DFT results

r2SCAN+rVV10 run on SiO2 (amorphous, Si-CH3 coverage 4.1 nm⁻²), C atom (in C12H28HfO4; bonded to 3 H and C; one of 8 alike) of reacted Hf(OiPr)4 (split into C9H21HfO3 (on O) and C3H7O (on Si)), adsorption density 0.34 nm⁻² (remark: one small patch, and a learned potential made the glass; other products may be lower) finished: carbon–hydrogen bond length = 1.09 angstrom, d(C–C) = 1.52 angstrom, vertical distance above the highest heavy atom of the adsorbate-free surface = 3.3 angstrom
r2SCAN+rVV10 run on clean monoclinic HfO2(001) slab, C atom (in C2H5O; bonded to 3 H and C) of reacted Si(OEt)4 (split into C6H15O3Si (on Hf and O) and C2H5O (on Hf)), adsorption density 0.95 nm⁻² (remark: the surface is metastable, as it has a lower form; other products may be lower) finished: carbon–hydrogen bond length = 1.09 angstrom, d(C–C) = 1.51 angstrom, vertical distance above the highest heavy atom of the adsorbate-free surface = 2.6 angstrom